Calculated properties

Task: estimate the r²SCAN+rVV10 result for Zn4Sn2SeS3Cl8 in Pm.
Answer: computed Kane energy E_P of the lowest direct interband transition 0.03 eV

Task: estimate the r²SCAN+rVV10 result for potassium copper vanadium oxide (K2CuV2O7) in P-42_1m.
Answer: cell volume per atom 16.2 Å^3/atom

Task: estimate the DFT-r2SCAN result for Y3InN in Pm-3m.
Answer: r2SCAN resistivity of a square wire of width 8 nm at 300 K, including any spin-orbit correction 53.5 μΩ-cm, r2SCAN Drude scattering time τ of electrons at 300 K, including any SOC correction 20.0 fs, Ziman resistivity ρ_e-ph at T = 77 K 3.19 μΩ-cm, plasma frequency ω_p (r²SCAN, with any spin-orbit correction) 3.14 eV, temperature coefficient of the phonon-limited resistivity at 300 K (r2SCAN, with any spin-orbit correction) 0.388 % per K and resistivity along the most resistive direction divided by that along the least resistive (r²SCAN, any spin-orbit correction included) 1.00

Task: estimate the r²SCAN+rVV10 result for Hf2As3Se in P4mm.
Answer: incompressibility 124 GPa

Task: estimate the Boltzmann equation in the hybrid HSE06 result for FeSn2SbO8 in Cmmm (temperature: 300) (remark: without scattering by spins).
Answer: Tr(κ_ph)/3 at 300 K at the HSE06 level 27.3 W/mK, phonon thermal conductivity κ_ph in the direction where it is lowest, from the Boltzmann equation with HSE06 at 300 K 25.24 W/mK and max-to-min anisotropy ratio of the phonon thermal conductivity at 300 K from HSE06 BTE calculations 1.21

Q: What does DFT-r2SCAN give for strontium yttrium nickel hydride (SrYNiH5) in P2_1/m?
A: The incompressibility is 62 GPa.

Task: estimate the r²SCAN+rVV10 result for the Pb-Bi compound Pb4Bi3 in P6_3/m.
Answer: calculated density 11.25 g/cc, energy above the lowest-energy combination of other phases 57 meV/atom, cohesive energy per atom 2.81 eV per atom and N(E_F) 0.62 per eV per atom

Q: What does r²SCAN+U give for copper aluminum oxide (CuAlO2) in I-4m2?
A: The computed band gap E_g is 2.23 eV.